a-Al2O3 with an OH site density of 7.2 sites/nm², reaction MoF6 → MoF5* + F* at a full inhibitor layer of (dimethylamino)trimethylsilane (bound by SiMe3(NMe2) + H* → SiC3H9* + C2H7N; 2.7 per nm²), 1.11 nm² supercell, gas pressure 10 Pa by transition-state theory on r2SCAN+rVV10 (remark: not checked against measurements; one patch of a glass that a learned potential made; the slab has a lower form; with estimated vibrations) -> log10 of the net turnover frequency in s⁻¹ at 250 °C, neglecting competing reactions -17.5, log10 of the net turnover frequency in s⁻¹ at 400 °C, neglecting competing reactions -13.9
a-SiO2 with an OH site density of 4.1 sites/nm², reaction O-[C3H9Si]* + Mn(iPr-amd)2 → O-Mn(iPr-amd)* + [C3H9Si]iPr-amd (Mn(iPr-amd)2 = bis(N,N'-diisopropylacetamidinato)manganese) at a full inhibitor layer of (dimethylamino)trimethylsilane (bound by SiMe3(NMe2) + H* → SiC3H9* + C2H7N; 2.8 per nm²), 1.45 nm² supercell, gas pressure 10 Pa by transition-state theory on rev-vdW-DF2//r2SCAN+rVV10 (remark: not checked against measurements; a higher saddle may lie on the way; an unconfirmed saddle; one patch of a glass that a learned potential made; the slab has a lower form; with estimated vibrations) -> log10 of the net turnover frequency in s⁻¹ at 150 °C, neglecting competing reactions -42.6, log10 of the net turnover frequency in s⁻¹ at 250 °C, neglecting competing reactions -35.8, log10 of the net turnover frequency in s⁻¹ at 350 °C, neglecting competing reactions -31.1
clean ruthenium (0001) surface, reaction [C4H10O3Si]H* + HfCp(NMe2)3 → [C4H10O3Si]Hf(C5H5)(NMe2)2* + HNMe2 (HfCp(NMe2)3 = (cyclopentadienyl)tris(dimethylamido)hafnium) at a full inhibitor layer of butyltrihydroxysilane (bound by Si(nBu)(OH)3 → SiC4H11O3* + ½ H2; 5.1 per nm²), less one molecule per cell,, 1.57 nm² supercell, gas pressure 10 Pa by transition-state theory on r2SCAN+rVV10 (remark: not checked against measurements; a product has no bond to the surface, and might desorb; an unconfirmed saddle; the reference layer relaxed to a lower form; the separated products may be too high; with estimated vibrations) -> log10 of the net turnover frequency in s⁻¹ at 150 °C, neglecting competing reactions -15.4, log10 of the net turnover frequency in s⁻¹ at 250 °C, neglecting competing reactions -13.8, log10 of the net turnover frequency in s⁻¹ at 350 °C, neglecting competing reactions -12.6
aminated (001) surface of monoclinic HfO2 with bridging NH2 and OH densities of 3.8 and 3.8 nm⁻², respectively, reaction [C4H9S]* + HfCl4 → Cl* + [C4H9S]HfCl3 at a full inhibitor layer of butanethiol (bound by BuSH + NH2* → C4H9S* + NH3; 3.8 per nm²), 1.06 nm² supercell, gas pressure 10 Pa by transition-state theory on ωB97M-V//r2SCAN+rVV10 (remark: not checked against measurements; from a constrained structure, not a true saddle; in the adsorbed product the ligand only bridges to the surface; the constraint may raise the top; the slab has a lower form; with estimated vibrations) -> log10 of the net turnover frequency in s⁻¹ at 150 °C, neglecting competing reactions -8.6, log10 of the net turnover frequency in s⁻¹ at 250 °C, neglecting competing reactions -7.1, log10 of the net turnover frequency in s⁻¹ at 350 °C, neglecting competing reactions -6.1
clean tungsten (110) surface, reaction C2H5S* → C2H4 + SH* at a full inhibitor layer of diethyl disulfide (bound by Et2S2 → 2 C2H5S*; 2.7 per nm²), cell footprint 1.48 nm² by transition-state theory on r2SCAN+rVV10 (remark: this method missed its lab check on layers' densities and losses; the loss may only thin the layer; the product isn't quite the equation's; with estimated vibrations) -> log10 of the net turnover frequency in s⁻¹ at 150 °C, neglecting competing reactions -12.8, log10 of the net turnover frequency in s⁻¹ at 250 °C, neglecting competing reactions -7.9, log10 of the net turnover frequency in s⁻¹ at 350 °C, neglecting competing reactions -4.6, log10 of the net turnover frequency in s⁻¹ at 450 °C, neglecting competing reactions -2.2
hydroxylated monoclinic ZrO2(-111), with 4.5 bridging OH per nm², carrying the product of O-H* + MoOCl4 → O-MoOCl3* + HCl, reaction MoOCl3* + H2 → MoHOCl2* + HCl, 1.33 nm² cell, gas at 10 Pa by transition-state theory on r2SCAN+rVV10 (remark: not checked against measurements) -> log10 of the net turnover frequency in s⁻¹ at 150 °C, neglecting competing reactions -11.3, log10 of the net turnover frequency in s⁻¹ at 250 °C, neglecting competing reactions -8.6, log10 of the net turnover frequency in s⁻¹ at 350 °C, neglecting competing reactions -6.8, log10 of the net turnover frequency in s⁻¹ at 450 °C, neglecting competing reactions -5.5
H-terminated Si0.5Ge0.5(100)-(2×1) (one H per dimer atom), reaction Ge-H* + Si3H8 → Ge-SiH2(SiH3)* + SiH4, 1.22 nm² supercell, gas pressure 10 Pa by transition-state theory on HSE06-D3(BJ)//r2SCAN+rVV10 (remark: r2SCAN+rVV10 missed its lab check on sticking probabilities; one random arrangement of the alloy; with estimated vibrations) -> log10 of the net turnover frequency in s⁻¹ at 150 °C, neglecting competing reactions -16.6, log10 of the net turnover frequency in s⁻¹ at 250 °C, neglecting competing reactions -13.5, log10 of the net turnover frequency in s⁻¹ at 350 °C, neglecting competing reactions -11.4, log10 of the net turnover frequency in s⁻¹ at 450 °C, neglecting competing reactions -9.8
Mo(110) with a (2×1) array of threefold-coordinated O adatoms at a coverage of 0.5 ML, reaction RuCp2 → Ru(C5H5)* + C5H5* (RuCp2 = bis(cyclopentadienyl)ruthenium), 1.12 nm² supercell, gas pressure 10 Pa by transition-state theory on rev-vdW-DF2//r2SCAN+rVV10 (remark: this method missed its lab check on sticking probabilities; a higher saddle may lie on the way; the product can fall back, so it assumes a further step that takes 1 s; with estimated vibrations) -> log10 of the net turnover frequency in s⁻¹ at 150 °C, neglecting competing reactions -6.2, log10 of the net turnover frequency in s⁻¹ at 250 °C, neglecting competing reactions -5.0, log10 of the net turnover frequency in s⁻¹ at 350 °C, neglecting competing reactions -5.6, log10 of the net turnover frequency in s⁻¹ at 450 °C, neglecting competing reactions -6.6
non-crystalline RuO2 skin on Ru(0001) carrying 3.8 OH groups per nm² (native oxide of ruthenium, modelled), reaction O-H* + Ru(tmm)(CO)3 → O-Ru(CO)3(tmm·H)* (Ru(tmm)(CO)3 = tricarbonyl(trimethylenemethane)ruthenium) at a full inhibitor layer of butylphosphonic acid (bound by BuPO3H2 + OH* → PC4H10O3* + H2O; 3.8 per nm²), less one molecule per cell,, 1.57 nm² supercell, gas pressure 10 Pa by transition-state theory on r2SCAN+rVV10 (remark: not checked against measurements; a surface atom is drawn up, over an unknown barrier; from a constrained structure, not a true saddle; its electronic state is in doubt; one patch of a glass that a learned potential made; the final products' energy is unknown; the reference layer relaxed to a lower form; with estimated vibrations) -> log10 of the net turnover frequency in s⁻¹ at 150 °C, neglecting competing reactions -38.0, log10 of the net turnover frequency in s⁻¹ at 250 °C, neglecting competing reactions -31.0, log10 of the net turnover frequency in s⁻¹ at 350 °C, neglecting competing reactions -26.2
clean platinum (111) surface, reaction Hf(NMe2)4 → C8H23HfN4* + H* (by C-H scission; Hf(NMe2)4 = tetrakis(dimethylamido)hafnium) at a full inhibitor layer of acetic acid (bound by AcOH → C2H3O2* + ½ H2; 7.2 per nm²), less one molecule per cell,, 1.67 nm² supercell, gas pressure 10 Pa by transition-state theory on optB88-vdW//r2SCAN+rVV10 (remark: not checked against measurements; a product has no bond to the surface, and might desorb; assumes that the H is carried off; from a constrained structure, not a true saddle; with estimated vibrations) -> log10 of the net turnover frequency in s⁻¹ at 150 °C, neglecting competing reactions -6.4, log10 of the net turnover frequency in s⁻¹ at 250 °C, neglecting competing reactions -6.2, log10 of the net turnover frequency in s⁻¹ at 350 °C, neglecting competing reactions -6.2
4H-SiC(0001), with one H on each top Si atom, reaction Mo(PhEt)2 → Mo(PhEt)* + PhEt (Mo(PhEt)2 = bis(ethylbenzene)molybdenum), 0.98 nm² cell, gas at 10 Pa by transition-state theory on HSE06-D3(BJ)//r2SCAN+rVV10 (remark: r2SCAN+rVV10 missed its lab check on sticking probabilities; a lower path may exist; a structure isn't fully relaxed; crowded by its periodic images; on the hexagonally stacked one of this polytype's two terraces) -> log10 of the net turnover frequency in s⁻¹ at 150 °C, neglecting competing reactions -16.1, log10 of the net turnover frequency in s⁻¹ at 250 °C, neglecting competing reactions -13.2, log10 of the net turnover frequency in s⁻¹ at 350 °C, neglecting competing reactions -11.2, log10 of the net turnover frequency in s⁻¹ at 450 °C, neglecting competing reactions -9.7
wurtzite CoO(0001) with 5.7 bridging OH per nm² (a model of cobalt's native oxide), carrying the product of RuCp2 → C10H9Ru* + H* (by C-H scission, and then H2O leaves to the gas, taking the surface's OH with it), reaction Ru(C5H5)(C5H4)* + H2 → RuH(C5H4)* + CpH, 1.40 nm² supercell, gas pressure 10 Pa by transition-state theory on r2SCAN+rVV10 (remark: not checked against measurements; the precursor's own reaction is doubtful) -> log10 of the net turnover frequency in s⁻¹ at 150 °C, neglecting competing reactions -25.0, log10 of the net turnover frequency in s⁻¹ at 250 °C, neglecting competing reactions -18.8, log10 of the net turnover frequency in s⁻¹ at 350 °C, neglecting competing reactions -14.5, log10 of the net turnover frequency in s⁻¹ at 450 °C, neglecting competing reactions -11.5
clean C54-TiSi2(001), reaction Ru(PhEt)(Et-chd) → Ru(PhEt)* + Et-chd* (with further changes of bonds; Ru(PhEt)(Et-chd) = (1-ethyl-1,4-cyclohexadiene)(ethylbenzene)ruthenium), 1.57 nm² supercell, gas pressure 10 Pa by transition-state theory on rev-vdW-DF2//r2SCAN+rVV10 (remark: this method missed its lab check on sticking probabilities; a by-product's leaving isn't counted; a higher saddle may lie on the way; crowded by its periodic images; other bonds change too; the adsorbed molecule has a nearly broken bond; the product can fall back, so it assumes a further step that takes 1 s; the saddle may be that of another motion; the slab has a lower form) -> log10 of the net turnover frequency in s⁻¹ at 150 °C, neglecting competing reactions 0.5, log10 of the net turnover frequency in s⁻¹ at 250 °C, neglecting competing reactions 0.3, log10 of the net turnover frequency in s⁻¹ at 350 °C, neglecting competing reactions 0.2, log10 of the net turnover frequency in s⁻¹ at 450 °C, neglecting competing reactions 0.1
TiN(111), with a full layer of NH in the places of the next N, reaction N-H* + MoOCl4 → N-MoOCl3* + HCl, 0.93 nm² cell, gas at 10 Pa by transition-state theory on rev-vdW-DF2//r2SCAN+rVV10 (remark: this method missed its lab check on sticking probabilities; crowded by its periodic images; its electronic state is in doubt; the adsorbed molecule is an ion; the path was followed in a higher electronic state; the saddle may be that of another motion) -> log10 of the net turnover frequency in s⁻¹ at 150 °C, neglecting competing reactions -11.1, log10 of the net turnover frequency in s⁻¹ at 250 °C, neglecting competing reactions -6.3, log10 of the net turnover frequency in s⁻¹ at 350 °C, neglecting competing reactions -3.0, log10 of the net turnover frequency in s⁻¹ at 450 °C, neglecting competing reactions -0.6
clean copper (111) surface, reaction AlMe2(OiPr) → AlMe(OiPr)* + Me* (AlMe2(OiPr) = isopropoxodimethylaluminium) at a full inhibitor layer of acetylacetone (enol) (bound by Hacac → C5H7O2* + ½ H2; 2.7 per nm²), 1.48 nm² supercell, gas pressure 10 Pa by transition-state theory on optB88-vdW//r2SCAN+rVV10 (remark: not checked against measurements; from a constrained structure, not a true saddle; the inhibitors move aside, over an unknown barrier; the product can fall back, so it assumes a further step that takes 1 s; the top may be a constrained point on the way into the layer; with estimated vibrations) -> log10 of the net turnover frequency in s⁻¹ at 150 °C, neglecting competing reactions -3.1, log10 of the net turnover frequency in s⁻¹ at 250 °C, neglecting competing reactions -2.6
clean rhodium (111) surface, reaction [C5H14NSi]* + Hf(NMe2)4 → NMe2* + [C5H14NSi]Hf(NMe2)3* (Hf(NMe2)4 = tetrakis(dimethylamido)hafnium) at a full inhibitor layer of (dimethylamino)trimethylsilane (bound by SiMe3(NMe2) → SiC5H14N* + ½ H2; 2.0 per nm²), 0.99 nm² supercell, gas pressure 10 Pa by transition-state theory on r2SCAN+rVV10 (remark: not checked against measurements; from a constrained structure, not a true saddle; r2SCAN+rVV10's magnetism here may be an artefact; the final products' energy is unknown; with estimated vibrations) -> log10 of the net turnover frequency in s⁻¹ at 150 °C, neglecting competing reactions -39.8, log10 of the net turnover frequency in s⁻¹ at 250 °C, neglecting competing reactions -33.5, log10 of the net turnover frequency in s⁻¹ at 350 °C, neglecting competing reactions -29.2
amorphous MoO3 with 4.1 OH per nm² (a model of molybdenum's native oxide), reaction [C4H12NSi]* + Ru(tmm)(CO)3 → [C4H12NSi]Ru(tmm)(CO)2* + CO (Ru(tmm)(CO)3 = tricarbonyl(trimethylenemethane)ruthenium) at a full inhibitor layer of bis(dimethylamino)dimethylsilane (bound by SiMe2(NMe2)2 + H* → SiC4H12N* + C2H7N; 2.0 per nm²), less one molecule per cell,, 1.46 nm² cell, gas at 10 Pa by transition-state theory on HSE06-D3(BJ)//r2SCAN+rVV10 (remark: not checked against measurements; from a constrained structure, not a true saddle; its electronic state is in doubt; one patch of a glass that a learned potential made; with estimated vibrations) -> log10 of the net turnover frequency in s⁻¹ at 150 °C, neglecting competing reactions -11.0, log10 of the net turnover frequency in s⁻¹ at 250 °C, neglecting competing reactions -9.2, log10 of the net turnover frequency in s⁻¹ at 350 °C, neglecting competing reactions -7.9
a-Si2N2O (NH2: 1.7 nm⁻², OH: 3.4 nm⁻², NH: 3.4 nm⁻²), reaction O-H* + Ru(PhEt)(Et-chd) → O-Ru(Et-chd)(PhEt·H)* (Ru(PhEt)(Et-chd) = (1-ethyl-1,4-cyclohexadiene)(ethylbenzene)ruthenium), 1.18 nm² supercell, gas pressure 10 Pa by transition-state theory on rev-vdW-DF2//r2SCAN+rVV10 (remark: this method missed its lab check on sticking probabilities; a higher saddle may lie on the way; a lower path may exist; an unconfirmed saddle; crowded by its periodic images; from a constrained structure, not a true saddle; its edge-sharing tetrahedra may be unusually reactive; one patch of a glass that a learned potential made; the product can fall back, so it assumes a further step that takes 1 s; the slab has a lower form; with estimated vibrations) -> log10 of the net turnover frequency in s⁻¹ at 150 °C, neglecting competing reactions -20.4, log10 of the net turnover frequency in s⁻¹ at 250 °C, neglecting competing reactions -19.6, log10 of the net turnover frequency in s⁻¹ at 350 °C, neglecting competing reactions -19.0, log10 of the net turnover frequency in s⁻¹ at 450 °C, neglecting competing reactions -18.6
dimerized Si(100)-(2×1) slab bearing one OH per dimer along one side of the row and one H per dimer along the other, reaction O-[C3H9Si]* + Hf(NMe2)4 → O-Hf(NMe2)3* + [C3H9Si]NMe2 (Hf(NMe2)4 = tetrakis(dimethylamido)hafnium) at a full inhibitor layer of (dimethylamino)trimethylsilane (bound by SiMe3(NMe2) + H* → SiC3H9* + C2H7N; 3.4 per nm²), 1.18 nm² supercell, gas pressure 10 Pa by transition-state theory on ωB97M-V//r2SCAN+rVV10 (remark: not checked against measurements; from a constrained structure, not a true saddle; the final products' energy is unknown; with estimated vibrations) -> log10 of the net turnover frequency in s⁻¹ at 150 °C, neglecting competing reactions -46.1, log10 of the net turnover frequency in s⁻¹ at 250 °C, neglecting competing reactions -38.3, log10 of the net turnover frequency in s⁻¹ at 350 °C, neglecting competing reactions -33.0
β-Si3N4(0001) (surface groups per nm²: 6.0 Si-H, 6.0 NH), reaction N-H* + RuCp2 → N-Ru(C5H5)* + CpH (RuCp2 = bis(cyclopentadienyl)ruthenium), 1.50 nm² supercell, gas pressure 10 Pa by transition-state theory on rev-vdW-DF2//r2SCAN+rVV10 (remark: this method missed its lab check on sticking probabilities; other bonds change too; with estimated vibrations) -> log10 of the net turnover frequency in s⁻¹ at 150 °C, neglecting competing reactions -28.9, log10 of the net turnover frequency in s⁻¹ at 250 °C, neglecting competing reactions -23.4, log10 of the net turnover frequency in s⁻¹ at 350 °C, neglecting competing reactions -19.6, log10 of the net turnover frequency in s⁻¹ at 450 °C, neglecting competing reactions -16.9
rutile SnO2(110) bearing 4.7 on-top (terminal) OH and 4.7 bridging OH per square nanometre, reaction O-H* + HfCl4 → O-HfCl3* + HCl at a full inhibitor layer of (dimethylamino)trimethylsilane (bound by SiMe3(NMe2) + H* → SiC3H9* + C2H7N; 2.3 per nm²), less one molecule per cell,, 1.29 nm² supercell, gas pressure 10 Pa by transition-state theory on HSE06-D3(BJ)//r2SCAN+rVV10 (remark: not checked against measurements; an unconfirmed saddle; sensitive to the slab's thickness; with estimated vibrations) -> log10 of the net turnover frequency in s⁻¹ at 150 °C, neglecting competing reactions 3.3, log10 of the net turnover frequency in s⁻¹ at 250 °C, neglecting competing reactions 4.1, log10 of the net turnover frequency in s⁻¹ at 350 °C, neglecting competing reactions 4.1
a-InGaZnO4 with an OH site density of 6.9 sites/nm², reaction Hf(NEtMe)4 → Hf(NEtMe)3* + NEtMe* (Hf(NEtMe)4 = tetrakis(ethylmethylamido)hafnium), 2.33 nm² supercell, gas pressure 10 Pa by transition-state theory on optB88-vdW//r2SCAN+rVV10 (remark: r2SCAN+rVV10 missed its lab check on sticking probabilities; a higher saddle may lie on the way; a lower path may exist; includes a rearrangement of the surface; one patch of a glass that a learned potential made; the adsorbed molecule has a nearly broken bond; the product can fall back, so it assumes a further step that takes 1 s; the slab has a lower form; with estimated vibrations) -> log10 of the net turnover frequency in s⁻¹ at 150 °C, neglecting competing reactions -11.0, log10 of the net turnover frequency in s⁻¹ at 250 °C, neglecting competing reactions -9.0, log10 of the net turnover frequency in s⁻¹ at 350 °C, neglecting competing reactions -7.6, log10 of the net turnover frequency in s⁻¹ at 450 °C, neglecting competing reactions -7.0
clean cobalt (0001) surface, reaction MoCl5 → MoCl4* + Cl* at a full inhibitor layer of butanethiol (bound by BuSH → C4H9S* + ½ H2; 6.1 per nm²), 1.47 nm² supercell, gas pressure 10 Pa by transition-state theory on rev-vdW-DF2//r2SCAN+rVV10 (remark: not checked against measurements; a surface atom is drawn up, over an unknown barrier; from a constrained structure, not a true saddle; the adsorbed precursor is ionized, so this holds only at about one per cell; the final products' energy is unknown; with estimated vibrations) -> log10 of the net turnover frequency in s⁻¹ at 250 °C, neglecting competing reactions -24.9, log10 of the net turnover frequency in s⁻¹ at 400 °C, neglecting competing reactions -19.6, log10 of the net turnover frequency in s⁻¹ at 550 °C, neglecting competing reactions -16.2
hydroxyl-covered hexagonal La2O3(0001) (OH coverage 10.0 nm⁻²), reaction [C6H5N]H* + Hf(NMe2)4 → [C6H5N]Hf(NMe2)3* + HNMe2 (Hf(NMe2)4 = tetrakis(dimethylamido)hafnium) at a full inhibitor layer of aniline (bound by aniline + OH* → C6H6N* + H2O; 3.3 per nm²), 1.20 nm² supercell, gas pressure 10 Pa by transition-state theory on r2SCAN+rVV10 (remark: not checked against measurements; a higher saddle may lie on the way; an unconfirmed saddle; other bonds change too; the slab has a lower form; the surface has many forms, and lower ones may exist; the true top may be higher; with estimated vibrations) -> log10 of the net turnover frequency in s⁻¹ at 150 °C, neglecting competing reactions -18.4, log10 of the net turnover frequency in s⁻¹ at 250 °C, neglecting competing reactions -16.2, log10 of the net turnover frequency in s⁻¹ at 350 °C, neglecting competing reactions -14.7
amorphous WO3 with 4.1 OH per nm² (a model of tungsten's native oxide), carrying the product of O-H* + Ru(dmbd)(CO)3 → O-Ru(CO)3(dmbd·H)*, reaction Ru(CO)3(dmbd·H)* + H2 → RuH(CO)3(dmbd·H)* + H* (with that H on an atom that held the fragment), 1.46 nm² supercell, gas pressure 10 Pa by transition-state theory on r2SCAN+rVV10 (remark: not checked against measurements; a by-product's leaving isn't counted; a product has no bond to the surface, and might desorb; an unconfirmed saddle; one patch of a glass that a learned potential made; other bonds change too; the product can fall back, so it assumes a further step that takes 1 s; with estimated vibrations) -> log10 of the net turnover frequency in s⁻¹ at 150 °C, neglecting competing reactions -10.8, log10 of the net turnover frequency in s⁻¹ at 250 °C, neglecting competing reactions -10.3, log10 of the net turnover frequency in s⁻¹ at 350 °C, neglecting competing reactions -10.3, log10 of the net turnover frequency in s⁻¹ at 450 °C, neglecting competing reactions -10.3
2×1-reconstructed Ge(100) with both atoms of each dimer terminated by one H apiece, reaction B2H6 → B2H5* + H* (with further changes of bonds), 1.28 nm² supercell, gas pressure 10 Pa by transition-state theory on rev-vdW-DF2//r2SCAN+rVV10 (remark: this method missed its lab check on sticking probabilities; a lower path may exist; other bonds change too; the product can fall back, so it assumes a further step that takes 1 s; with estimated vibrations) -> log10 of the net turnover frequency in s⁻¹ at 150 °C, neglecting competing reactions -28.5, log10 of the net turnover frequency in s⁻¹ at 250 °C, neglecting competing reactions -25.2, log10 of the net turnover frequency in s⁻¹ at 350 °C, neglecting competing reactions -23.0, log10 of the net turnover frequency in s⁻¹ at 450 °C, neglecting competing reactions -21.4
clean iridium (111) surface, reaction [C5H14NSi]* + MoO2Cl2 → Cl* + [C5H14NSi]MoO2Cl* at a full inhibitor layer of (dimethylamino)trimethylsilane (bound by SiMe3(NMe2) → SiC5H14N* + ½ H2; 1.9 per nm²), 1.59 nm² supercell, gas pressure 10 Pa by transition-state theory on r2SCAN+rVV10 (remark: not checked against measurements; an unconfirmed saddle; the product can fall back, so it assumes a further step that takes 1 s; with estimated vibrations) -> log10 of the net turnover frequency in s⁻¹ at 250 °C, neglecting competing reactions -12.6, log10 of the net turnover frequency in s⁻¹ at 400 °C, neglecting competing reactions -12.8, log10 of the net turnover frequency in s⁻¹ at 550 °C, neglecting competing reactions -12.9
bare cubic TaN(100), distorted, reaction MoO2Cl2 → MoO2Cl* + Cl* at a full inhibitor layer of pyridine (bound by pyridine → C5H4N* + ½ H2; 5.2 per nm²), 1.54 nm² cell, gas at 10 Pa by transition-state theory on optB88-vdW//r2SCAN+rVV10 (remark: not checked against measurements; the adsorbed precursor is ionized, so this holds only at about one per cell; the ideal slab's distortion is peculiar to this cell; the product can fall back, so it assumes a further step that takes 1 s; the reference layer relaxed to a lower form; with estimated vibrations) -> log10 of the net turnover frequency in s⁻¹ at 250 °C, neglecting competing reactions -19.8, log10 of the net turnover frequency in s⁻¹ at 400 °C, neglecting competing reactions -18.4, log10 of the net turnover frequency in s⁻¹ at 550 °C, neglecting competing reactions -17.8
(0001) facet of wurtzite-type ZnO bearing 5.6 bridging hydroxyl (OH) groups per square nanometer, reaction MoCl5 → MoCl4* + Cl* at a full inhibitor layer of aniline (bound by aniline + OH* → C6H6N* + H2O; 4.9 per nm²), less one molecule per cell,, 1.44 nm² supercell, gas pressure 10 Pa by transition-state theory on rev-vdW-DF2//r2SCAN+rVV10 (remark: not checked against measurements; from a constrained structure, not a true saddle; in the adsorbed product the ligand only bridges to the surface; other bonds change too; the adsorbed precursor is ionized, so this holds only at about one per cell; the inhibitors move aside, over an unknown barrier; the polar slab has an unscreened field; the product can fall back, so it assumes a further step that takes 1 s; the top may be a constrained point on the way into the layer; the top of the way in, as none of the reaction's own was located; with estimated vibrations) -> log10 of the net turnover frequency in s⁻¹ at 250 °C, neglecting competing reactions -9.2, log10 of the net turnover frequency in s⁻¹ at 400 °C, neglecting competing reactions -10.4, log10 of the net turnover frequency in s⁻¹ at 550 °C, neglecting competing reactions -11.2